First-principles data

Calculations on the Ru_{i} defect in Si (charge -1, spin 1/2, about D2d symmetry, nucleus: Si with 4 Si at 2.35 to 2.36 Å, 4.51 Å from the atom with the most spin, mean of 8 alike) with DD-PBE0 on HSE06 geometries (remark: the isotropic part lacks core polarization) yield an isotropic ²⁹Si hyperfine parameter A_iso of -17.4 MHz and an anisotropic ²⁹Si hyperfine constant b (A∥ = a + 2b) of -1.42 MHz.